Formula	Space group	System	Functional	Remark	Substitution energy E_sub [eV]
ordered In0.125Al0.875N	Pm	Si_N (site 5 of 8), 1 in 16	PBEsol+D3(BJ)	doubtful: it includes the strain energy of another functional's geometry	8.7
karrooite (magnesium dititanate)	Cmcm	vanadium dopant on a Mg site, 1 in 6	DFT-PBEsol	-	1.9